First-principles data

## Hf0.79La0.21O1.9 glass
r2SCAN+rVV10 results
remark: a learned potential made the glass; this method failed its lab check; its conductivities tend to be low
κ_AF at room temperature: 0.798 W/m·K
D_th at room temperature: 0.328 mm²/s

## Zr0.64Ti0.08Nb0.06Te0.22O2.03 glass
r2SCAN+rVV10 results
remark: a learned potential made the glass; this method failed its lab check; its conductivities tend to be low
κ_AF at room temperature: 0.852 W/m·K
D_th at room temperature: 0.360 mm²/s

## amorphous Sb13Te87
r2SCAN+rVV10 results
remark: a learned potential made the glass; this method failed its lab check; its conductivities tend to be low
κ_AF at room temperature: 0.150 W/m·K
D_th at room temperature: 0.133 mm²/s

## C-B-H glass (42 at.% B and 10 at.% H, balance C, density 1.727 g/cm³)
r2SCAN+rVV10 results
remark: a learned potential made the glass; this method failed its lab check; its conductivities tend to be low
κ_AF at room temperature: 1.29 W/m·K
D_th at room temperature: 0.721 mm²/s

## amorphous Zn65In25Ga10 oxide
r2SCAN+rVV10 results
remark: a learned potential made the glass; this method failed its lab check; its conductivities tend to be low
κ_AF at room temperature: 0.773 W/m·K
D_th at room temperature: 0.291 mm²/s

## Ge0.26Te0.36Se0.38 glass
r2SCAN+rVV10 results
remark: a learned potential made the glass; this method failed its lab check; its conductivities tend to be low
κ_AF at room temperature: 0.127 W/m·K
D_th at room temperature: 0.106 mm²/s

## amorphous Y2Hf2O7
r2SCAN+rVV10 results
remark: a learned potential made the glass; this method failed its lab check; its conductivities tend to be low
κ_AF at room temperature: 0.831 W/m·K
D_th at room temperature: 0.343 mm²/s

## silicon calcium oxynitride glass (Ca/(Si+Ca) = 0.49, N/(N+O) = 0.26)
r2SCAN+rVV10 results
remark: a learned potential made the glass; this method failed its lab check; its conductivities tend to be low
κ_AF at room temperature: 0.859 W/m·K
D_th at room temperature: 0.413 mm²/s

## amorphous C65B18N17 at 2.546 g/cm³
r2SCAN+rVV10 results
remark: a learned potential made the glass; this method failed its lab check; its conductivities tend to be low
κ_AF at room temperature: 1.89 W/m·K
D_th at room temperature: 0.952 mm²/s

## amorphous Si93Al7 oxynitride with 48% N
r2SCAN+rVV10 results
remark: a learned potential made the glass; this method failed its lab check; its conductivities tend to be low
κ_AF at room temperature: 1.12 W/m·K
D_th at room temperature: 0.578 mm²/s

## a-SiO2-La2O3 (molar ratio 97.4:2.6)
r2SCAN+rVV10 results
remark: a learned potential made the glass; the cells have voids; this method failed its lab check; its conductivities tend to be low
κ_AF at room temperature: 0.856 W/m·K
D_th at room temperature: 0.528 mm²/s

## hafnium aluminum oxynitride glass (Al/(Hf+Al) = 0.1, N/(N+O) = 0.14)
r2SCAN+rVV10 results
remark: a learned potential made the glass; this method failed its lab check; its conductivities tend to be low
κ_AF at room temperature: 0.804 W/m·K
D_th at room temperature: 0.321 mm²/s

## Ge0.49Si0.08Te0.29Se0.14 glass
r2SCAN+rVV10 results
remark: a learned potential made the glass; this method failed its lab check; its conductivities tend to be low
κ_AF at room temperature: 0.183 W/m·K
D_th at room temperature: 0.132 mm²/s

## C-Si-H-N glass (27 at.% Si, 15 at.% H and 10 at.% N, balance C, density 2.221 g/cm³)
r2SCAN+rVV10 results
remark: a learned potential made the glass; this method failed its lab check; its conductivities tend to be low
κ_AF at room temperature: 0.949 W/m·K
D_th at room temperature: 0.523 mm²/s

## La0.54Ti0.46O1.73 glass
r2SCAN+rVV10 results
remark: a learned potential made the glass; this method failed its lab check; its conductivities tend to be low
κ_AF at room temperature: 0.788 W/m·K
D_th at room temperature: 0.345 mm²/s

## Ge0.44As0.24Se0.32 glass
r2SCAN+rVV10 results
remark: a learned potential made the glass; this method failed its lab check; its conductivities tend to be low
κ_AF at room temperature: 0.219 W/m·K
D_th at room temperature: 0.144 mm²/s